Computed values

## Cu (space group Fm-3m), cleavage through a sheet of interstitial F in the (111) plane, 4.52 F per nm² or 1 per 4 primitive cells of the plane, neutral cell, cut between atomic planes 2.06 Å apart
r2SCAN+rVV10 on r2SCAN geometries results
remark: not checked against measurements
change in relaxed work of separation per F atom (bulk-to-surface segregation energy, negative if embrittling): -3.29 eV
relative change in relaxed W$_{sep}$ vs. the pure crystal: -63.9 %
relaxed work of separation W$_{sep}$ (both surfaces combined): 1.343 J m-2

## cubic Si (space group Fd$\bar{3}$m, No. 227), cleavage along a (111) plane decorated with F interstitials, 1.95 F atoms/nm² (1 per 4 primitive surface cells), charge-neutral supercell, cleaved between atomic layers 2.36 Å apart
HSE06 on r2SCAN geometries results
remark: not checked against measurements; may depend on the slab's thickness; less certain, as the guest may lift the face's reconstruction
change in relaxed work of separation per F atom (bulk-to-surface segregation energy, negative if embrittling): -3.16 eV
relative change in relaxed W$_{sep}$ vs. the pure crystal: -32.3 %
relaxed work of separation W$_{sep}$ (both surfaces combined): 2.07 J m-2